Crystal & Symmetry & Case & Theory & Remark & Result \\
\hline
reaction Ru(chd)(CO)3* + O* → Ru(cyclo[CH2CHCHCHCHCH])(CO)3* + OH* on Ru(10-15) & - & chd: 1,3-cyclohexadiene & harmonic transition-state theory on RPBE//rev-vdW-DF2 & the barrier may be far too high, as the path may not begin at the reactant's lowest pose & log10 of the forward rate constant in s⁻¹ (200 °C, per site at unit coverages) -0.3; log10 of the forward rate constant in s⁻¹ (300 °C, per site at unit coverages) 2.1; log10 of the forward rate constant in s⁻¹ (400 °C, per site at unit coverages) 3.8; log10 of the backward rate constant in s⁻¹ (300 °C, per site at unit coverages) -4.3 \\
an adlayer of NO on Al/Rh-terminated RhAl(110) & - & 1.01 nm² cell & rev-vdW-DF2 & not checked against measurements & mean adsorption energy per adsorbate (negative if bound) (1.0 per nm²) -1.69 eV; mean adsorption energy per adsorbate (negative if bound) (4.0 per nm²) -1.59 eV; mean adsorption energy per adsorbate (negative if bound) (5.9 per nm²) -1.58 eV; mean adsorption energy per adsorbate (negative if bound) (7.9 per nm²) -1.57 eV; mean adsorption energy per adsorbate (negative if bound) (11.9 per nm²) -1.44 eV; mean adsorption energy per adsorbate (negative if bound) (13.8 per nm²) -1.28 eV \\
parallel bilayer of HfSe2 midway between AbC AbC and AbC BcA stacking & - & stacking written from the bottom layer up, anion sites capitalized & HSE06-D3(BJ) on r²SCAN+rVV10 geometries & not checked against measurements; sensitive to the layer spacing, which this method didn't relax & energy relative to AbC AbC stacking 43.10 meV per unit cell \\
hydroxylated m-ZrO$_{2}$(-111) slab carrying 4.5 bridging OH per nm² & - & reaction O-H* + Ru(tmm)(CO)3 → O-Ru(CO)3(tmm·H)* (Ru(tmm)(CO)3 = tricarbonyl(trimethylenemethane)ruthenium) at a full inhibitor layer of acetylacetone (enol) (bound by Hacac + OH* → C5H7O2* + H2O; 3.0 per nm²), less one molecule per cell,, at a gas pressure of 10 Pa, in a 1.33 nm² simulation cell & transition-state theory on HSE06-D3(BJ)//r²SCAN+rVV10 & not checked against measurements; the product can fall back, so it assumes a further step that takes 1 s; the reference layer relaxed to a lower form; with estimated vibrations & log10 of the net rate per site in s⁻¹, ignoring competing reactions (150 °C) -17.0; log10 of the net rate per site in s⁻¹, ignoring competing reactions (250 °C) -16.3; log10 of the net rate per site in s⁻¹, ignoring competing reactions (350 °C) -15.8 \\
Cu & Fm-3m & Ti-H pair (Ti on Cu's site and interstitial H), 108-site supercell, 1.87 Å apart, sharing 3 host neighbours, H beside 3 Cu & r2SCAN & not checked against measurements & binding energy (positive if they attract) -0.024 eV \\
InGaZnO$_{4}$ in a low-density amorphous state at 5.53 g/cm³ & - & O atom (bonded to 1 Ga and 2 Zn at 1.82 to 1.91 Å), sample 2, generated by quenching, no defect introduced & HSE06 on r²SCAN geometries & such values missed their lab check; a learned potential made the glass & quadrupole coupling C_Q of ¹⁷O 5.52 MHz \\
bare C54-TiSi2(001) & - & reaction [C4H9S]* + HfCl4 → Cl* + [C4H9S]HfCl3 at a full inhibitor layer of butanethiol (bound by BuSH → C4H9S* + H*; 5.1 per nm²), 1.57 nm² cell, gas at 10 Pa & transition-state theory on optB88-vdW//r²SCAN+rVV10 & not checked against measurements; a higher saddle may lie on the way; from a constrained structure, not a true saddle; other bonds change too; the slab has a lower form; with estimated vibrations & Arrhenius activation energy of the reaction from the adsorbed state (250 °C) 2.67 eV; log10 of the rate constant of the reaction from the adsorbed state in s⁻¹ (250 °C) -13.8; log10 of the reverse rate constant in s⁻¹ (250 °C) -3.7; log10 of the reaction probability per collision (250 °C) -26.0 \\
non-crystalline In–Ga–Zn oxide with [In]:[Ga]:[Zn] = 4:2:3 & - & Zn atom (bonded to 5 O at 2.03 to 2.13 Å), sample 2, generated by quenching, no defect introduced & HSE06 on r²SCAN geometries & such values missed their lab check; a learned potential made the glass & quadrupole coupling C_Q of ⁶⁷Zn 6.2 MHz \\
amorphous In-Ga-O with In:Ga = 1:1 & - & O atom (bonded to 2 In and 1 Ga; 3.15 Å from the defect) at an O vacancy holding two H (charge 0; as two H on metals; the missing O was bonded to 2 In and 1 Ga; nearest metals Ga at 1.9 Å, In at 2.1 Å, In at 2.2 Å, Ga at 3.6 Å and In at 3.7 Å) & HSE06 on r²SCAN geometries & such values missed their lab check; a learned potential made the glass & quadrupole coupling C_Q of ¹⁷O 5.30 MHz \\
the reaction SiCl2N(C(CH3)(NCH(CH3)2))(CH(CH3)2)* → iPr-amd* + SiCl2* on Co/Si-terminated CoSi2(110) & - & iPr-amd: N,N'-diisopropylacetamidinate & optB88-vdW//rev-vdW-DF2 & the same calculation in rev-vdW-DF2 missed its lab check & activation barrier from the adsorbed reactant 0.31 eV \\
ordered PbZr$_{0.5}$Ti$_{0.5}$O$_{3}$ & #160 & antimony-for-lead substitution (Sb$_{Pb}$), at the 3a Wyckoff position with 9 O nearest neighbours, average distance 2.77 Å & HSE06 & this charge state isn't settled & distance from the Sb atom to its nearest neighbour, O (charge +3) 1.94 Å; displacement of the Sb atom from the lattice site (charge +3) 0.64 Å; distance from the Sb atom to its nearest neighbour, O (charge +1) 2.01 Å; displacement of the Sb atom from the lattice site (charge +1) 0.39 Å; distance from the Sb atom to its nearest neighbour, O (charge 0) 2.01 Å; displacement of the Sb atom from the lattice site (charge 0) 0.36 Å \\
(111)-stacked superlattice of perovskite-structured SrTiO$_{3}$ and LaScO$_{3}$ & - & 2/2 cation-layer stacking, stress-free & HSE06 on r²SCAN+rVV10 geometries & not checked against measurements & energy relative to 0.5 perovskite SrTiO3 + 0.5 perovskite LaScO3 39.9 meV per formula unit \\
amorphous Si$_{2}$N$_{2}$O surface with 1.7 NH$_{2}$/nm², 3.4 OH/nm² and 3.4 NH/nm² & - & etch step (*NH)(*O)SiF2 + HF(g) + H2O(g) → (*O)SiF3···*NH2 + H2O(g) (HF adding across the Si-N back bond, with H2O as the proton's relay; once the site has reacted with 1 HF), 1.18 nm² cell, at the silicon atom that initially has bonds of 1.58 and 1.60 Å to fluorine, 1.62 Å to oxygen and 1.68 Å to nitrogen & r²SCAN+rVV10 & its edge-sharing tetrahedra may be unusually reactive; one patch of a glass that a learned potential made; one site of one small amorphous model; other bonds change too; the surface is metastable, as it has a lower form & computed gap of the thin slab with its surface states (after the step, with any gaseous product gone) 4.46 eV \\
MoO$_{2}$Br(ads) → MoO$_{2}$(ads) + Br(ads) on Si-terminated tetragonal MoSi$_{2}$(112) & - & - & harmonic transition-state theory on RPBE//rev-vdW-DF2 & - & log10 of the backward rate constant in s⁻¹ (300 °C, per site at unit coverages) 7.4 \\
non-crystalline SiO$_{2}$ with 4.1 surface OH groups per square nanometer & - & Mo(CO)6 adsorbed on a full inhibitor layer of CF3COOH (bound by CF3COOH + OH* → C2O2F3* + H2O; 3.4 per nm²), A = 1.45 nm² per cell & transition-state theory on ωB97M-V//r²SCAN+rVV10 & not checked against measurements; one patch of a glass that a learned potential made; the slab has a lower form; with estimated vibrations & Arrhenius activation energy of molecular desorption (250 °C) 0.51 eV; log10 of the rate constant of molecular desorption in s⁻¹ (150 °C) 10.3; log10 of the rate constant of molecular desorption in s⁻¹ (250 °C) 11.5; log10 of the rate constant of molecular desorption in s⁻¹ (350 °C) 12.3 \\
Al1 Ru1 & #221 & surface step running in the [011] direction on the (100) facet with aluminum termination, unreconstructed, one layer high, from the vicinal (5 -1 1) surface with terraces 10.5 Å wide, third lowest-energy edge termination in PBEsol at midway chemical potentials, whose least coordinated atom is Al with 7 neighbours, with 1 fewer Al atom per period than the crystal and its terraces would have & PBEsol & the same calculation in r2SCAN+rVV10 missed its lab check & step formation energy per period (chemical potentials midway between the pure elements' limits) 2325 meV; step formation energy per length (chemical potentials midway between the pure elements' limits) 552.1 meV/Å; step formation energy per period (Ru-rich, at pure Ru's chemical potential) 1711 meV; step formation energy per period (Al-rich, at pure Al's chemical potential) 2939 meV \\